Simulation summary

According to r2SCAN+rVV10 with HSE06 band edges, the Au(111)/BaO-ended BaTiO$_3$(001) interface has an electron Schottky barrier of 2.53 eV.

According to r2SCAN+rVV10 with HSE06 band edges, InGaZnO$_4$(11-20) covered by PtGe(101) (remark: this method failed a lab check: a barrier's change between two metals on one substrate) has an electron Schottky barrier of 0.49 eV and a hole Schottky barrier of 2.49 eV.

According to r2SCAN with HSE06 band edges, Ta2Ni on Si(001) (remark: this method failed its lab check) has an electron Schottky barrier of 0.47 eV and a hole Schottky barrier of 0.65 eV.

According to r2SCAN with HSE06 band edges, Hf$_5$Sn$_3$ on a Ge(100) substrate (remark: this method failed its lab check) has an electron Schottky barrier of 0.61 eV and a hole Schottky barrier of 0.04 eV.

At the r2SCAN with HSE06 band edges level, LuB$_2$ on a β-Ga$_2$O$_3$(001) substrate (remark: this method failed its lab check) shows an electron Schottky barrier of -0.04 eV and a hole Schottky barrier of 4.23 eV.

According to r2SCAN+rVV10 with HSE06 band edges, HgCdTe$_2$(100) [zincblende (110)] covered by CuS$_2$(110) (remark: this method failed a lab check: a barrier's change between two metals on one substrate) has an electron Schottky barrier of -0.04 eV and a hole Schottky barrier of 0.47 eV.

According to r2SCAN+rVV10 with HSE06 band edges, InGaN$_2$(010) [wurtzite (10-10)] covered by Pt(111) (remark: this method failed a lab check: a barrier's change between two metals on one substrate) has an electron Schottky barrier of 0.46 eV and a hole Schottky barrier of 1.14 eV.

At the r2SCAN with HSE06 band edges level, Ir on a ZnO(0001) substrate (remark: this method failed its lab check) shows an electron Schottky barrier of 1.26 eV and a hole Schottky barrier of 1.23 eV. In the lab, Ir on ZnO shows a Schottky barrier for electrons of 0.69 eV ((000-1) face, high defect density, remote oxygen plasma cleaned, ideality factor 1.58, I-V).

According to r2SCAN+rVV10 with HSE06 band edges, CaTa$_4$O$_{11}$(10-12) covered by Ga(111) (remark: this method failed a lab check: a barrier's change between two metals on one substrate) has an electron Schottky barrier of 0.98 eV and a hole Schottky barrier of 3.97 eV.

According to r2SCAN with HSE06 band edges, MoSi2 on InGaP2(001) (remark: this method failed a lab check: a barrier's change between two contacts on one III–V crystal; this method failed a lab check: a barrier's change between two nitrides or other such compounds on Si or Ge) has an electron Schottky barrier of 0.89 eV and a hole Schottky barrier of 0.84 eV.

At the r2SCAN with HSE06 band edges level, Mo$_3$Si on an AlN(10-10) substrate (remark: this method failed its lab check) shows an electron Schottky barrier of 2.74 eV and a hole Schottky barrier of 2.87 eV.

At the r2SCAN+rVV10 with HSE06 band edges level, the Sb(0001)/anatase-type TiO$_2$(001) interface shows an electron Schottky barrier of 0.20 eV.

According to r2SCAN+rVV10 with HSE06 band edges, Si$_2$N$_2$O(110) covered by Ti$_2$AlN(0001) (remark: this method failed a lab check: a barrier's change between two metals on one substrate) has an electron Schottky barrier of 2.96 eV and a hole Schottky barrier of 3.69 eV.

According to r2SCAN with HSE06 band edges, LuSi on a Si(100) substrate, with La segregated at the interface (remark: this method failed its lab check) has an electron Schottky barrier of 0.26 eV and a hole Schottky barrier of 0.86 eV.

At the r2SCAN with HSE06 band edges level, VSi$_2$ on a CdS(0001) substrate (remark: this method failed a lab check: a barrier's change between two contacts on one III–V crystal; this method failed a lab check: a barrier's change between two nitrides or other such compounds on Si or Ge) shows an electron Schottky barrier of -0.15 eV and a hole Schottky barrier of 2.31 eV.

At the r2SCAN+rVV10 with HSE06 band edges level, monolayer WSe2 on Y(0001) (remark: this method failed a lab check: a barrier's change between two contacts, against spectra) shows an electron Schottky barrier of 0.847 eV and a hole Schottky barrier of 0.903 eV.